DFT results

| Formula | System | Theory | Remark | ΔE relative to the preferred form with site symmetry mm2 [eV] | ⟨d_NN⟩ around F [Å] | min. NN distance of F [Å] | Maximum nearest-neighbour distance of F [Å] | Magnitude of the F off-centring from the lattice site [Å] |
|---|---|---|---|---|---|---|---|---|
| InAs (F-43m) with F on 3.12% of the As sites (5.6×10²⁰ cm⁻³) | periodic array of neutral dopants, at the undoped r2SCAN+rVV10 lattice, lowest competing form, site symmetry 3m | r²SCAN | not checked against measurements | 0.35 | 2.563 | 2.375 | 3.127 | 1.04 |